LAK ΔSCF on r²SCAN geometries run on amorphous In-Ga oxide (In:Ga = 1:1), In atom (with a share of the trapped electrons; neighbours O at 2.05, 2.23, 2.31 and 2.41 Å; nearest metal In at 2.70 Å; 3.71 Å from the defect) at interstitial H (charge -1; as a hydroxyl; nearest metals Ga at 2.3 Å, Ga at 2.6 Å, In at 2.6 Å, In at 2.9 Å and Ga at 3.1 Å) (remark: not checked against measurements; a learned potential made the glass; metals trap two of the electrons, and in HSE06 such forms are almost never as stable as charge +1; includes a lasting rearrangement of the glass; without the cell's charged background, about 0.2 eV higher per unit of positive charge) finished: In 3d chemical shift in binding energy, referenced to the average of all In sites in the defect-free film = -0.28 eV
LAK ΔSCF on r²SCAN geometries run on amorphous In-Ga-O with In:Ga = 1:2, In atom (with a share of the trapped electrons; neighbours O at 2.13 and 2.17 Å; nearest metal Ga at 2.98 Å; 1.79 Å from the defect) at an O vacancy (charge 0; the missing O was bonded to 2 In and 2 Ga; nearest metals In at 1.8 Å, Ga at 2.1 Å, Ga at 2.1 Å, In at 2.6 Å and Ga at 3.3 Å) (remark: not checked against measurements; a learned potential made the glass) finished: In 3d chemical shift in binding energy, referenced to the average of all In sites in the defect-free film = -0.31 eV
r²SCAN ΔSCF run on amorphous In-Zn oxide (In:Zn = 2:1), In atom (with a share of the trapped electrons; neighbours O at 2.13, 2.15, 2.25 and 2.25 Å; nearest metal In at 2.81 Å; 1.94 Å from the defect) at an O vacancy holding one H (charge -1; as H on metal; the missing O was bonded to 3 In and 1 Zn; nearest metals In at 1.9 Å, In at 2.1 Å, In at 2.6 Å, Zn at 2.7 Å and In at 2.9 Å) (remark: not checked against measurements; a learned potential made the glass; it may ionize in a larger cell; metals trap two of the electrons, and in HSE06 such forms are almost never as stable as charge +1; without the cell's charged background, about 0.2 eV higher per unit of positive charge) finished: In 3d chemical shift in binding energy, referenced to the average of all In sites in the defect-free film = -0.22 eV
HSE06 ΔSCF on r²SCAN geometries run on amorphous In-Ga-Zn oxide (In:Ga:Zn = 3:1:1), In atom (with a share of the trapped electrons; neighbours O at 2.14, 2.18, 2.22 and 2.23 Å; nearest metal Ga at 2.60 Å; 2.26 Å from the defect) at an O vacancy holding one H (charge -1; as H on metal; the missing O was bonded to 3 In and 1 Zn; nearest metals In at 2.0 Å, Zn at 2.2 Å, In at 2.3 Å, In at 2.3 Å and Ga at 3.0 Å) (remark: not checked against measurements; a learned potential made the glass; it may ionize in a larger cell; metals trap two of the electrons, and in HSE06 such forms are almost never as stable as charge +1; includes a lasting rearrangement of the glass; without the cell's charged background, about 0.2 eV higher per unit of positive charge) finished: In 3d chemical shift in binding energy, referenced to the average of all In sites in the defect-free film = -0.76 eV
r²SCAN ΔSCF run on amorphous In-Ga-O with In:Ga = 2:1, In atom (with a share of the trapped electrons; neighbours O at 2.12, 2.21, 2.26, 2.31 and 2.48 Å; nearest metal Ga at 2.77 Å; 2.0 Å from the defect) at an O vacancy (charge 0; the missing O was bonded to 2 In and 1 Ga; nearest metals Ga at 1.6 Å, In at 2.0 Å, In at 2.6 Å, In at 3.1 Å and In at 3.4 Å) (remark: not checked against measurements; a learned potential made the glass) finished: In 3d chemical shift in binding energy, referenced to the average of all In sites in the defect-free film = -0.13 eV
r²SCAN ΔSCF run on amorphous In-Zn oxide (In:Zn = 5:1), In atom (neighbours O at 2.11, 2.11, 2.17 and 2.22 Å; H at 1.77 Å; nearest metal Zn at 3.18 Å; 1.77 Å from the defect) at an O vacancy holding one H (charge -1; as H on metal; the missing O was bonded to 3 In; nearest metals In at 1.9 Å, In at 2.0 Å, In at 3.4 Å, In at 3.5 Å and Zn at 3.5 Å) (remark: not checked against measurements; a learned potential made the glass; it may ionize in a larger cell; metals trap two of the electrons, and in HSE06 such forms are almost never as stable as charge +1; without the cell's charged background, about 0.2 eV higher per unit of positive charge) finished: In 3d chemical shift in binding energy, referenced to the average of all In sites in the defect-free film = 0.15 eV
HSE06 ΔSCF on r²SCAN geometries run on amorphous mixed oxide of indium, gallium and zinc in the atomic proportions 5:1:6, In atom (neighbours O at 2.12, 2.12, 2.20, 2.23, 2.27 and 2.30 Å; nearest metal Zn at 2.83 Å), defect-free quenched configuration #5 (remark: not checked against measurements; a learned potential made the glass) finished: In 3d chemical shift in binding energy, referenced to the average of all In sites in the defect-free film = -0.15 eV
r²SCAN ΔSCF run on amorphous In2O3, In atom (neighbours O at 2.12, 2.12, 2.14, 2.17, 2.27 and 2.33 Å; nearest metal In at 3.10 Å), defect-free, quenched sample 5 (remark: not checked against measurements; a learned potential made the glass) finished: In 3d chemical shift in binding energy, referenced to the average of all In sites in the defect-free film = -0.11 eV
HSE06 ΔSCF on r²SCAN geometries run on amorphous In-Zn oxide (In:Zn = 1:5), In atom (with a share of the trapped electrons; neighbours O at 2.13, 2.29 and 2.35 Å; nearest metal Zn at 2.95 Å; 1.5 Å from the defect) at an O vacancy (charge 0; the missing O was bonded to 2 In and 2 Zn; nearest metals In at 1.5 Å, Zn at 2.0 Å, In at 2.5 Å, Zn at 2.5 Å and Zn at 3.3 Å) (remark: not checked against measurements; a learned potential made the glass; includes a lasting rearrangement of the glass) finished: In 3d chemical shift in binding energy, referenced to the average of all In sites in the defect-free film = -0.12 eV
LAK ΔSCF on r²SCAN geometries run on amorphous mixed oxide of indium, gallium and zinc in the atomic proportions 2:1:3, In atom (neighbours O at 2.12, 2.12, 2.15, 2.15, 2.20 and 2.30 Å; nearest metal Zn at 3.02 Å; 2.78 Å from the defect) at interstitial H (charge +1; as a hydroxyl; nearest metals In at 2.5 Å, Zn at 2.6 Å, In at 2.6 Å, Zn at 2.7 Å and Zn at 2.8 Å) (remark: not checked against measurements; a learned potential made the glass; without the cell's charged background, about 0.2 eV higher per unit of positive charge) finished: In 3d chemical shift in binding energy, referenced to the average of all In sites in the defect-free film = 0.03 eV
r²SCAN ΔSCF run on amorphous mixed oxide of indium, gallium and zinc in the atomic proportions 2:1:2, In atom (neighbours O at 2.07, 2.16, 2.21 and 2.52 Å; H at 1.76 Å; nearest metal Ga at 3.08 Å; 1.76 Å from the defect) at an O vacancy holding one H (charge +1; as H on metal; the missing O was bonded to 2 In and 1 Zn; nearest metals In at 2.1 Å, Zn at 2.5 Å, Zn at 2.6 Å, In at 2.7 Å and Zn at 3.2 Å) (remark: not checked against measurements; a learned potential made the glass; without the cell's charged background, about 0.2 eV higher per unit of positive charge) finished: In 3d chemical shift in binding energy, referenced to the average of all In sites in the defect-free film = 0.32 eV
r²SCAN ΔSCF run on amorphous mixed oxide of indium, gallium and zinc in the atomic proportions 1:3:6, In atom (with a share of the trapped electrons; neighbours O at 2.18, 2.19, 2.22 and 2.41 Å; nearest metal Zn at 2.59 Å; 2.67 Å from the defect) at interstitial H (charge -1; as a hydroxyl; nearest metals Zn at 2.4 Å, Zn at 2.4 Å, Ga at 2.6 Å, In at 2.7 Å and Ga at 3.0 Å) (remark: not checked against measurements; a learned potential made the glass; metals trap two of the electrons, and in HSE06 such forms are almost never as stable as charge +1; includes a lasting rearrangement of the glass; without the cell's charged background, about 0.2 eV higher per unit of positive charge) finished: In 3d chemical shift in binding energy, referenced to the average of all In sites in the defect-free film = -0.39 eV
LAK ΔSCF on r²SCAN geometries run on amorphous mixed oxide of indium, gallium and zinc in the atomic proportions 4:2:3, In atom (with a share of the trapped electrons; neighbours O at 2.13, 2.17 and 2.25 Å; nearest metal In at 2.95 Å; 1.88 Å from the defect) at an O vacancy with one H 3.5 Å away (charge -1; as H on metal; the missing O was bonded to 3 In and 1 Zn; the metals nearest to the vacant site are In at 1.9 Å, In at 2.2 Å, In at 2.2 Å, In at 2.4 Å and Zn at 2.9 Å) (remark: not checked against measurements; a learned potential made the glass; it may ionize in a larger cell; metals trap two of the electrons, and in HSE06 such forms are almost never as stable as charge +1; without the cell's charged background, about 0.2 eV higher per unit of positive charge) finished: In 3d chemical shift in binding energy, referenced to the average of all In sites in the defect-free film = -0.51 eV